{"formula": "Heusler Co2MnSi", "sg": "#225", "case": "v_Mn (q = 0), Mn-rich", "xc": "r2SCAN", "remark": "ends as Co on Mn's site beside a vacancy of Co", "defect formation energy (no ionic relaxation) [eV]": 2.82, "Δμ_tot [μ_B]": -1}